{"formula": "reaction Ir(C2H4)2(Cp)* → Ir(C2H4)(Cp)* + C2H4* on Ir(111) precovered with 3.7 NH per nm²", "case": "1.61 nm² cell", "xc": "optB88-vdW//rev-vdW-DF2", "remark": "the same calculation in rev-vdW-DF2 missed its lab check on clean surfaces' barriers; the layer has a lower arrangement that the search missed; the search may have missed a lower arrangement of the layer; a lower path, on which other bonds change too, may exist; DFT didn't follow the whole path; it binds differently on the clean surface; the clean surface's value is doubtful", "transition-state energy relative to that on the clean surface, both referenced to the gas phase [eV]": 0.71}
{"formula": "amorphous In-Ga-Zn oxide (In:Ga:Zn = 5:1:6)", "case": "O atom (bonded to 2 In and 1 Zn; to 2 In and 2 Zn without the defect; 2.73 Å from the defect) at an O vacancy with one H 2.5 Å away (charge -1; as H on metal; the missing O was bonded to 2 In and 2 Zn; the metals nearest to the vacant site are In at 1.6 Å, In at 1.9 Å, In at 2.5 Å, Zn at 2.5 Å and Zn at 2.8 Å)", "xc": "LAK on r2SCAN geometries", "remark": "such values missed their lab check; a learned potential made the glass; it may ionize in a larger cell; metals trap two of the electrons, and in HSE06 such forms are almost never as stable as charge +1; includes a lasting rearrangement of the glass", "C_Q(¹⁷O) [MHz]": 2.36}
{"formula": "intermediate in the gas-phase ligand metathesis MoI4 + BCl3 → MoClI3 + BCl2I", "case": "triplet, with both the old and the new bonds", "xc": "r2SCAN-D4//ωB97X-D3(BJ)", "remark": "not checked against measurements", "enthalpy at 298 K with respect to the infinitely separated reactants [kJ/mol]": 28.2}
{"formula": "gaseous WCl4(OtBu)", "case": "name: (tert-butoxo)tetrachlorotungsten", "xc": "ωB97M-V//ωB97X-D3(BJ)", "remark": "not checked against measurements", "AEA [eV]": 2.79}
{"formula": "a-InGaZnO (In:Ga:Zn = 1:4:1)", "case": "Ga atom (bonded to 4 O; to 5 O without the defect; 2.02 Å from the defect) at an O vacancy (charge 0; the missing O was bonded to 1 In and 2 Ga; nearest metals Ga at 1.3 Å, In at 1.9 Å, Ga at 2.0 Å, Zn at 3.3 Å and Ga at 3.4 Å)", "xc": "DFT (r2SCAN)", "remark": "not checked against measurements; a learned potential made the glass; with the core hole its sign may differ", "initial-state ΔBE(Ga 1s) vs. the Ga mean in the defect-free film [eV]": 0.17, "initial-state chemical shift of the Ga 1s XPS binding energy from the same atom's defect-free value [eV]": 0.69}
{"formula": "aqueous conversion of [WO(C6H6O7)(OH)(H2O)] (distorted octahedral, doublet, ligand bound by 1 alcohol OH and 2 carboxyl O, protonated at carboxyl O and coordinated alcohol O) to [W(C6H6O7)(OH)3(H2O)] (octahedral, doublet, ligand bound by 1 alcohol O and 1 carboxyl O, protonated at carboxyl O ×2)", "case": "balanced by liquid water; ligand, in any protonation state: citrate", "xc": "r2SCAN-D4/SMD//B3LYP-D4 with no outer waters", "remark": "not checked against measurements", "standard Gibbs energy change (ΔG°, 25 °C) [kJ/mol]": 2.7}
{"formula": "zinc blende gallium arsenide", "sg": "F-43m, No. 216", "case": "defect pair of a sulfur-on-arsenic substitution and a hydrogen interstitial, in its lowest form at each charge", "xc": "hybrid DFT (HSE06)", "remark": "the pair may not be bound", "defect relaxation volume in charge state +2 at EF = E_VBM [Å³]": 12.5, "Ω_rel for q = +2 with EF at the conduction-band minimum [Å³]": 50.3, "minimum dE_f/dε over defect orientations for biaxial tensile strain in the (001) plane, q = +2, EF at the VBM [meV/%]": -69, "biaxial strain coefficient of the defect formation energy ((001) plane, tensile positive), highest value over all orientations, charge state +2, Fermi energy at the valence-band edge [meV/%]": -62, "rate of change of the formation energy with uniaxial-stress tensile strain along [110], q = +2, Fermi energy at the valence band edge, lowest value over orientations [meV/%]": -47, "strain coefficient of the formation energy (tension positive) for uniaxial loading along [110] with free lateral relaxation, most positive over orientations, charge +2, Fermi level at EV [meV/%]": -15}
{"formula": "interstitial H near the Si4O5N2/Si(001) interface", "case": "8.2 Å into the Si from interface 2, bonded to 2 Si at charge +1, bonded to 1 Si at charge -1, Fermi level at the VBM of Si, against H2 molecules", "xc": "hybrid DFT (HSE06)", "remark": "one site in one model; its depth differs with its charge; not checked against measurements", "formation energy (q = -1) [eV]": 2.46}
{"formula": "a-InGaZnO (In:Ga:Zn = 3:1:1)", "case": "Zn atom (bonded to 4 O; 3.17 Å from the defect) at an O vacancy (charge 0; the missing O was bonded to 2 In and 2 Zn; nearest metals In at 1.6 Å, In at 1.8 Å, Zn at 2.3 Å, Zn at 2.5 Å and Zn at 3.2 Å)", "xc": "DFT (r2SCAN)", "remark": "such values missed their lab check; a learned potential made the glass; includes a lasting rearrangement of the glass", "⁶⁷Zn C_Q [MHz]": 18.3, "EFG asymmetry parameter η": 0.23}
{"formula": "wurtzite AlN", "sg": "P63mc", "case": "Y on Al's site next to interstitial H, charge 0, spin 1/2, about Cs symmetry, nucleus: N with 4 Al at 1.88 to 1.91 Å, 2.27 Å from the atom with the most spin", "xc": "PBEsol on HSE06 geometries", "remark": "this charge is never the stable one", "¹⁴N isotropic hyperfine coupling constant [MHz]": 9.01, "dipolar hyperfine coupling T of ¹⁴N (A∥ = A_iso + 2T) [MHz]": 3.69, "¹⁴N quadrupole coupling constant e²qQ/h [MHz]": -0.08, "spin-up minus spin-down electron count in the atom's Voronoi cell [electrons]": 0.071}
{"formula": "bond scission of adsorbed SiFCH3 that gives SiCH3* and F* on platinum (111)", "xc": "harmonic transition-state theory on RPBE//rev-vdW-DF2", "lg(k_fwd/s⁻¹) at 200 °C": -3.1, "lg(k_fwd/s⁻¹) at 300 °C": -0.2, "lg(k_fwd/s⁻¹) at 400 °C": 1.7, "log10 of the site-normalized backward rate constant in s⁻¹ at unit coverages, 300 °C": 13.0}
{"formula": "gaseous Zn(EtCp)2", "case": "name: bis(ethylcyclopentadienyl)zinc", "xc": "G0W0@ωB97X-D3(BJ)//ωB97X-D3(BJ)", "remark": "not checked against measurements", "binding energy of occupied level 20 counted down from the HOMO, degenerate levels counted once [eV]": 17.0, "binding energy of occupied level 21 counted down from the HOMO, degenerate levels counted once [eV]": 17.1, "binding energy of occupied level 22 counted down from the HOMO, degenerate levels counted once [eV]": 17.5, "binding energy of occupied level 23 counted down from the HOMO, degenerate levels counted once [eV]": 17.8, "binding energy of occupied level 24 counted down from the HOMO, degenerate levels counted once [eV]": 18.0, "binding energy of occupied level 25 counted down from the HOMO, degenerate levels counted once [eV]": 20.2}
{"formula": "In2O3:P (Ia-3, [P] = 9.5×10²⁰ cm⁻³, 3.12% of In sites)", "case": "periodic array of neutral dopants, site beside 6 O, at the undoped r2SCAN lattice, site symmetry 2, no spin-orbit coupling", "xc": "LAK on r2SCAN geometries", "remark": "the same calculation in HSE06 missed its lab check", "calculated host band gap change from the same number of free electrons alone (jellium countercharge, no dopant atoms) [eV]": -0.015, "blue shift of the absorption edge of the undoped host at the same electron concentration in jellium [eV]": 1.671, "conductivity effective mass of the undoped host with an equal electron concentration in jellium [m_e]": 0.462, "unscreened free-carrier plasma energy of the undoped crystal with as many electrons and a uniform neutralising background [eV]": 2.39}
{"formula": "bilayer of a-Al2O3 on top of a-In3GaZn2O8", "case": "interstitial H (charge +1; 6.8 Å into the amorphous In3GaZn2O8 from the interface; nearest its centre are H at 0.0 Å, O at 1.0 Å and O at 1.7 Å) in a stack", "xc": "PBEsol on HSE06 geometries", "remark": "atoms' shifts narrowly missed their lab check; one small model of the interface", "initial-state O 1s binding energy shift due to the defect, for a single atom 1.0 Å from the defect centre [eV]": 1.74, "initial-state O 1s binding energy shift due to the defect, for a single atom 1.7 Å from the defect centre [eV]": 0.51, "initial-state Zn 2p binding energy shift due to the defect, for a single atom 2.4 Å from the defect centre [eV]": 0.67, "initial-state In 3d binding energy shift due to the defect, for a single atom 2.5 Å from the defect centre [eV]": 0.49, "initial-state O 1s binding energy shift due to the defect, for a single atom 2.6 Å from the defect centre [eV]": 0.19, "initial-state O 1s binding energy shift due to the defect, for a single atom 2.7 Å from the defect centre [eV]": 0.37}
{"formula": "vitreous Ta2O5", "case": "one triplet O2 molecule, at one cell's lowest site, centred 2.51 Å from the nearest atom of the undisturbed glass, closest contact O to O 2.62 Å", "xc": "rev-vdW-DF2 on r2SCAN+rVV10 geometries", "remark": "not checked against measurements; a learned potential made the glass; the search can miss sites where the gas takes an electron or reacts", "incorporation energy E_inc (free-gas reference, negative means bound) [eV]": 0.10}
{"formula": "amorphous HfO2 layer between (001)-oriented TaN electrodes with an additional 4.8 oxygen atoms per square nanometre", "case": "added Al atom (bonded to 1 O at 1.78 Å and 4 N at 1.93 to 2.23 Å; in the electrode's outer plane) at Al on Ta's site (in the electrode's outer plane) in a stack", "xc": "DFT (r2SCAN)", "remark": "one small model of the interface; the stack has a lower, rebuilt form", "aluminum net charge from Bader partitioning of the ground-state density [e]": 2.53}